Computed values

Fe2O3 [R-3c, rhombohedral], Al atom occupying a Fe lattice site, 1 in every 16 substituted
functional: DFT-r2SCAN
cell length a: 4.912 angstrom
lattice parameter c: 13.41 angstrom
average distance from the dopant site to its 6 nearest neighbors: 1.922 angstrom
change in cell volume per atom: 8.069 %

Ni2Al5 [C2/c], (001) surface, 16.5 Å film
functional: HSE03
remark: doubtful: it includes the strain energy of another functional's geometry
γ_surf: 1.7 J/m²

hcp Co, Cr at a substitutional site, 1 in every 36 substituted
functional: DFT-PBEsol
remark: doubtful
substitution energy E_sub: 0.1 eV

BiSb3TeS5 [Pm, monoclinic]
functional: DFT-HSE06
theoretical energy band gap: 0.8 eV

Cu4AlGa3Te8 [C2, monoclinic]
functional: DFT-r2SCAN
reciprocal of the direction-averaged inverse hole effective mass: 0.199 m_0
E_mix (ref. CuGaTe2 and CuAlTe2, both I-42d): 0.343 meV atom⁻¹

Mg2SiO4 [Fd-3m, cubic], Te atom occupying a Mg lattice site, 1 in every 8 substituted
functional: DFT-r2SCAN
substitution energy E_sub: 8.7 eV

Hg3Zn2Se5 [Cm, monoclinic], neutral vacancy on the Hg sublattice (site 2 of 3), 30-atom cell, μi = μi(pure element)
functional: DFT-HSE06
remark: doubtful: it includes the strain energy of another functional's geometry
E_form: 2.9 eV

Ag10Au2AlSn3 [P4mm, tetragonal], intermediate pair configuration
functional: HISS
remark: doubtful
average DOS within approximately ±0.4 eV of the Fermi level: 0.225 states/eV per atom

ScPt4Al3 (11-20) [R-3m, rhombohedral], 8.6 Å thick film
functional: DFT-PBEsol
theoretical energy band gap: 0.0 eV

Mg3PdAu5Zn3 [Imm2, orthorhombic]
functional: AM05
average DOS within approximately ±0.4 eV of the Fermi level: 0.264 states/eV per atom

FeAsSe (100) [P2_1/c, monoclinic], 10.7 Å thick film
functional: DFT-PBEsol
γ_surf: 1.2 J/m²

B1 TaC, Ti atom occupying a Ta lattice site, 1 in every 27 substituted
functional: DFT-r2SCAN
substitution energy E_sub: -1.1 eV